Computed values

Crystal	Symmetry	Case	Method	Remark	Ionization potential [eV]
MgMn2O8	P-3m1	2D sheet, 2 layers	LDA+U	-	8.55
CaAuP	P63/mmc	(11-20) surface, 4.2 Å film	HSE06	-	4.28
Na5InS4	P21/m	(100) surface, 13.4 Å film	PBEsol	-	4.24
CaTi2WO8	C2/m	(110) surface, 14.1 Å film	HSEsol+SOC	-	8.87
AgHg2InS4	Cm	(010) surface, 8.2 Å film	HSEsol	-	6.25
CuAlSe2	R3m	(11-20) surface, 5.9 Å film	HSE06	-	5.75
InAl3AsSb3	Cm	(010) surface, 10.8 Å film	PBEsol	-	4.89
BiSbSeTe2	-	P substituting for Sb in a sheet, 1 in 7	HSE06	doubtful	5.55
LiAs	P21/c	(100) surface, 10.2 Å film	WC	-	3.67
MgGaAs	C2	(100) surface, 14.8 Å film	r²SCAN+rVV10	-	4.54
CsMo3S3	P63/m	(0001) surface, 8.8 Å film	r2SCAN	-	4.12
CaYAgS3	P21/m	(010) surface, 7.8 Å film	r2SCAN	-	5.44